r²SCAN (on a learned potential's structures, which DFT didn't relax again where its forces were small, with any size correction from that potential's own relaxations) run on AlGa₂InO₆ (P2₁/m, monoclinic), ion: H, by: interstitial, directions: 1 finished: diffusion barrier of interstitial hydrogen along the most favourable path = 0.18 eV
r²SCAN (on a learned potential's structures, which DFT didn't relax again where its forces were small, with any size correction from that potential's own relaxations) run on monoclinic InGaO3 (C2/m), ion: H, by: interstitial, directions: 1 finished: diffusion barrier of interstitial hydrogen along the most favourable path = 0.3 eV